Calculated properties

When Ta_Al substitution at the Σ5 (310)[001] STGB in Cu3Au-type Al<sub>3</sub>Sc (number of solute atoms per unit GB area = 1.89 nm⁻²) is calculated with r²SCAN, the minimum Ta-Al internuclear distance is 2.64 Å, the minimum Ta-Sc internuclear distance is 3.09 Å and the change in grain boundary normal expansion with respect to the clean boundary is 0.06 Å.